Computed values

Na2Si2O5 in non-crystalline form, one N2 molecule, at rest in the lowest-energy site of one cell, centered 2.85 Å from the nearest atom of the pristine glass, shortest contact N–Na 2.45 Å; r2SCAN+rVV10 (remark: a learned potential made the glass); sum of the net Bader charges of the molecule's atoms: -0.05 e; molecular bond length: 1.112 Å; maximum atomic displacement of the glass: 0.14 Å; strain energy stored in the glass: 0.05 eV